## RuCo [Cmmm, no. 65]
DFT-PBEsol results
average DOS within approximately ±0.2 eV of the Fermi level: 1.607 states/eV per atom
average Fermi velocity: 3.244 10⁵ m/s
spin polarization near EF: -20.48 %
largest single-site spin moment (m_max): 1.555 μB
energy per atom referenced to the CuPt-type structure: 227.1 meV/atom

## ZnPtO3 [Cmcm], at 6 GPa
DFT-PBE results
average electron effective mass: 0.95 m0

## BaPbZr2O6 [Pmm2, no. 25], +3% uniaxial strain along [001]
rVV10 results
remark: doubtful
hole eff. mass (directional harmonic avg.): 1.652 m0

## GaAsP2S6 [P2_1, no. 4]
rev-vdW-DF2 results
average electron effective mass: 0.90 m0